DFT results

| formula | symmetry | method | electron occupation of the 3d subshell per iron atom | DOS-weighted average of E − E_VBM over occupied Fe 3d states [eV] | electron occupation of the 2p subshell per boron atom | DOS-weighted average of E − E_VBM over occupied B 2p states [eV] | electron occupation of the 2p subshell per oxygen atom | DOS-weighted average of E − E_VBM over occupied O 2p states [eV] |
|---|---|---|---|---|---|---|---|---|
| Fe2O(BO3) warwickite | P21/c | r2SCAN+U | 5.9 | -5.28 | 1.0 | -6.59 | 5.1 | -4.87 |